IrTl2LiCl6 [P-3m1] by HSE06 => computed Eg (direct) 3.38 eV, computed fundamental gap including spin–orbit effects 3.03 eV, computed minimum direct band gap with spin-orbit coupling 3.16 eV
Sn2CoSc2 [C2/m] by r²SCAN => Bader partial charge averaged over Sc sites 1.50 e, Bader partial charge averaged over Co sites -1.01 e, Bader partial charge averaged over Sn sites -0.99 e
Ni4RhCu3 [P2/c] by r²SCAN => occupation n_3d per Ni atom 8.8, centre of gravity of the occupied Ni 3d states with respect to the Fermi energy -2.03 eV, occupation n_4d per Rh atom 8.5, centre of gravity of the occupied Rh 4d states with respect to the Fermi energy -2.85 eV, occupation n_3d per Cu atom 9.7, centre of gravity of the occupied Cu 3d states with respect to the Fermi energy -2.98 eV
Sr3GaIrO7 [Cm] by r²SCAN => Ir-site μ_spin magnitude (incl. SOC) 0.69 μ_B, total spin moment M_spin with spin–orbit coupling (SOC) 1.79 μB per formula unit